formula	space group	method	remark	ω_max(Γ) [cm^-1]
ZnSiPAs	P3m1	PET-OMAD-S (machine-learned potential)	without LO-TO splitting	510